Computed values

O₃(a) → O₂(a) + O(a) on Ir(111) precovered with 1.9 hexafluoroacetylacetonato ligands/nm², 1.61 nm² cell, hfac: hexafluoroacetylacetonate | RPBE//rev-vdW-DF2 (remark: not checked against measurements; the layer rearranges into a higher form than its reference, and a lower one may exist; an adsorbed state may be short-lived; it may split as it lands) | reaction energy (each species adsorbed separately): -2.25 eV
N₂H₄* → NH₂NH* + H* on Rh(111) precovered with 11.9 F/nm², slab area 1.01 × 10⁻¹⁴ cm² per cell | rev-vdW-DF2 (remark: not checked against measurements) | reaction energy (each species adsorbed separately): 1.19 eV